Simulation summary

We ran rev-vdW-DF2 on a vacancy of Mo beside O on Te's site in free-standing monolayer 2H-MoTe2 (remark: not checked against measurements) and found that its complex binding energy (isolated defects minus complex) for neutral pair from neutral constituents is 0.51 eV.